First-principles data

| Formula | Symmetry | System | Functional | Remark | Result |
|---|---|---|---|---|---|
| PdSnSe2 | - | (11-20) slab, about 8 Å thick (on the ordered crystal's own axes), with Pb for the outermost Sn | HSE06 | - | density of states within about 0.2 eV of the Fermi level 0.415 states/eV per atom |
| Mg4Ag5Bi | P4/mmm | - | HSE06 | - | density of states within about 0.2 eV of the Fermi level 0.302 states/eV per atom |
| HfTaAg | P4/nmm | - | LDA | - | density of states within about 0.2 eV of the Fermi level 0.859 states/eV per atom |
| HgSbAs | R3m | - | HSE06 | - | density of states within about 0.2 eV of the Fermi level 0.234 states/eV per atom; mean Fermi velocity 8.823 10⁵ m/s |
| NbIr | - | (101) slab, about 9 Å thick, with Mn for the outermost Nb | MGGAC | - | density of states within about 0.2 eV of the Fermi level 0.785 states/eV per atom; spin polarisation near the Fermi level -8.40 %; largest spin moment on one atom 4.036 μB |
| LaCo2Zn5 (010) surface | Immm | 10.8 Å film | r2SCAN | - | density of states within about 0.2 eV of the Fermi level 0.549 states/eV per atom |
| Ta2NbAsP2 (010) surface | Amm2 | 10.0 Å film | PBEsol | - | density of states within about 0.2 eV of the Fermi level 0.455 states/eV per atom |
| HfTiMoPd (110) surface | P4mm | 4.6 Å film | r²SCAN+rVV10 | - | density of states within about 0.2 eV of the Fermi level 1.062 states/eV per atom |
| AuAg5Zn6 (010) surface | Cmmm | 13.1 Å film | HSE06 | - | density of states within about 0.2 eV of the Fermi level 0.262 states/eV per atom |
| FeCoNi2 | P-3m1 | - | LDA | - | density of states within about 0.2 eV of the Fermi level 1.085 states/eV per atom; mean Fermi velocity 2.860 10⁵ m/s; spin polarisation near the Fermi level -58.15 %; largest spin moment on one atom 2.322 μB |
| Sr2Au (001) surface | Pnnm | 9.0 Å film | MS-PBEl | - | density of states within about 0.2 eV of the Fermi level 0.706 states/eV per atom |
| Pd3Au3Cu2 (100) surface | Immm | 3.9 Å film | r2SCAN | - | density of states within about 0.2 eV of the Fermi level 0.543 states/eV per atom |
| Zr2ZnSi (010) surface | Amm2 | 5.7 Å film | HSE06 | - | density of states within about 0.2 eV of the Fermi level 0.684 states/eV per atom |
| Pd3AuSn6 (11-20) surface | R-3m | 8.8 Å film | PBEsol | doubtful | density of states within about 0.2 eV of the Fermi level 0.449 states/eV per atom |
| TlFeSe2 | C2/m | - | r²SCAN+SOC | not the ground state; doubtful | density of states within about 0.2 eV of the Fermi level 0.678 states/eV per atom |
| YbNi2Ge2 (100) surface | I4/mmm | 4.0 Å film | r2SCAN | doubtful | density of states within about 0.2 eV of the Fermi level 1.440 states/eV per atom |
| AlBiS2 | P2/c | - | r²SCAN+SOC | - | density of states within about 0.2 eV of the Fermi level 0.111 states/eV per atom |
| Ti4C2GeSn (11-20) surface | P-6m2 | 4.7 Å film | r2SCAN | - | density of states within about 0.2 eV of the Fermi level 0.492 states/eV per atom |
| Y3Ge2Si2 (001) surface | C2/m | 20.0 Å film | vdW-DF3-opt1 | - | density of states within about 0.2 eV of the Fermi level 0.478 states/eV per atom |
| Pd5Ni (10-10) surface | R32 | 4.0 Å film | vdW-DF2 | - | density of states within about 0.2 eV of the Fermi level 1.597 states/eV per atom; spin polarisation near the Fermi level -53.28 %; largest spin moment on one atom 1.101 μB |
| LaNiGeN | P4/nmm | (100) surface, 7.6 Å film | optB88-vdW | - | density of states within about 0.2 eV of the Fermi level 0.528 states/eV per atom |
| ScZr2Zn6 | - | (10-10) slab, about 13 Å thick ({11-20} on the underlying hexagonal axes), with Mg for the outermost Zn | HISS | - | density of states within about 0.2 eV of the Fermi level 0.480 states/eV per atom |
| PtIn2 (101) surface | I4/mcm | 6.4 Å film | AM05 | - | density of states within about 0.2 eV of the Fermi level 0.510 states/eV per atom |
| CaAg3In (100) surface | I4mm | 4.1 Å film | HSE06 | doubtful | density of states within about 0.2 eV of the Fermi level 0.407 states/eV per atom |
| Pt5Ni4 (001) surface | C2/m | 15.1 Å film | r2SCAN | - | density of states within about 0.2 eV of the Fermi level 1.061 states/eV per atom; spin polarisation near the Fermi level -51.93 %; largest spin moment on one atom 1.014 μB |
| Pt2Pd2Sn | C2/m | - | PBEsol | - | density of states within about 0.2 eV of the Fermi level 0.602 states/eV per atom; shear modulus (Hill average) 41.41 GPa; Young's modulus (Hill average) 116.6 GPa; Poisson's ratio (Hill average) 0.408; longitudinal speed of sound in a polycrystal 4.175 km/s; transverse speed of sound in a polycrystal 1.645 km/s |
| RuPdGa2 | P4/mmm | - | r²SCAN+SOC | - | density of states within about 0.2 eV of the Fermi level 0.229 states/eV per atom; mean Fermi velocity 7.760 10⁵ m/s |
| Sr2Zn2GeSn | P-6m2 | - | PBEsol | - | density of states within about 0.2 eV of the Fermi level 0.298 states/eV per atom; shear modulus (Hill average) 32.61 GPa; Young's modulus (Hill average) 79.12 GPa; elastic constant C11 113.2 GPa; elastic constant C12 28.03 GPa; elastic constant C13 27.29 GPa |
| Sc2ZrN3 | Immm | (001) surface, 4.8 Å film | HSE12s | - | density of states within about 0.2 eV of the Fermi level 0.271 states/eV per atom |
| TiFeSi (010) surface | Pnma | 9.7 Å film | LDA | - | density of states within about 0.2 eV of the Fermi level 0.872 states/eV per atom; spin polarisation near the Fermi level -2.31 %; largest spin moment on one atom 0.683 μB |
| MoIr3Al2 (110) surface | P4/mmm | 6.1 Å film | r2SCAN | - | density of states within about 0.2 eV of the Fermi level 0.644 states/eV per atom |
| BaSr2Zn (110) surface | P4mm | 5.7 Å film | PBEsol | - | density of states within about 0.2 eV of the Fermi level 1.074 states/eV per atom |